Computed values

PbSnSe2, sheet, two layers, turned 180°, Pb over Sn; LDA; DOS within ~0.2 eV of EF: 0.301 states/eV per atom